| compound | system | functional | remark | Bader charge of Si (ground state) [e] | Bader charge of Si (with the core hole, counting its charge) [e] |
|---|---|---|---|---|---|
| a-SiO$_{2}$ terminated by OSi(CH3)3 (2.1 nm⁻²) and OH (2.1 nm⁻²) | surface Si atom (bonded to O and 2 C, and to O of the adsorbate; 1.7 Å below the adsorbate-free surface's top heavy atom) beside reacted acetylacetone (enol) (turned into C6H11O2 (with CH3 from the slab, on Si)), surface coverage 0.69 nm⁻² | r2SCAN on r2SCAN+rVV10 geometries | one small patch, and a learned potential made the glass; the surface is metastable, as it has a lower form; other products may be lower | 3.00 | 2.58 |